Calculated properties

With DFT-r2SCAN, we obtain for a (10-10)-oriented surface of hexagonal PdHfAs (space group P-62m) (film thickness 11.5 Å) a work function φ of 3.9 eV.
With DFT-r2SCAN, we obtain for a (110)-oriented surface of tetragonal AlCuIrRu (space group P4mm) (film thickness 6.1 Å) a work function φ of 4.9 eV.
Calculations on a (10-10)-oriented surface of hexagonal Zn₂IrY₃Mg₃ (space group P-62m) (film thickness 18.5 Å) with r2SCAN+SOC yield a work function φ of 3.0 eV.
Calculations on a (100)-oriented surface of tetragonal Al₅Ni₂Ta (space group I4/mmm) (film thickness 3.9 Å) with DFT-r2SCAN yield a work function φ of 4.4 eV.
With DFT-PBEsol, we obtain for a (010)-oriented surface of orthorhombic SnAg₅ (space group Cmmm) (film thickness 18.1 Å) (remark: doubtful) a work function φ of 4.4 eV.
With r2SCAN+SOC, we obtain for a (001)-oriented surface of monoclinic Ru₆Ta₅Zr (space group P2/m) (film thickness 13.6 Å) a work function φ of 4.7 eV.
Calculations on a (010)-oriented surface of monoclinic CoZr₂Si₂ (space group C2/m) (film thickness 7.7 Å) with DFT-r2SCAN yield a work function φ of 4.2 eV.
With DFT-PBEsol, we obtain for the (10-11) surface of TaW2Mo2 (space group R-3m) (11.2 Å film) a work function φ of 3.9 eV.
Calculations on the (010) surface of K2N2Cl (space group C2/m) (8.4 Å film) with DFT-r2SCAN yield a work function φ of 1.5 eV.
With DFT-r2SCAN, we obtain for the (001) surface of Y6Rh5Ga (space group Immm) (14.5 Å film) a work function φ of 3.4 eV.
With r2SCAN+SOC, we obtain for a (001)-oriented surface of orthorhombic Al₆NbTi₅ (space group Immm) (film thickness 17.8 Å) a work function φ of 4.0 eV.
With DFT-PBEsol, we obtain for a (100)-oriented surface of orthorhombic MoTaHf₂Si₂ (space group Pmn2₁) (film thickness 3.5 Å) a work function φ of 3.9 eV.
Calculations on a (100)-oriented surface of tetragonal Mn₂YGe₂ (space group I4/mmm) (film thickness 7.8 Å) with DFT-HSE06 (remark: doubtful) yield a work function φ of 4.2 eV.
Calculations on a (001) slab of SnLa₂O (slab thickness of about 9 Å, indexed in the ordered cell, La atoms nearest the surface replaced with Pr) with DFT-PBEsol yield a work function φ of 3.4 eV.
With DFT-HSE06, we obtain for a (10-10)-oriented surface of hexagonal AlV₃Nb₂ (space group P6₃/mmc) (film thickness 12.7 Å) a work function φ of 3.9 eV.
Calculations on the (10-10) surface of SrMgAu2Ga2 (space group P-3m1) (7.7 Å film) with DFT-HSE06 yield a work function φ of 3.4 eV.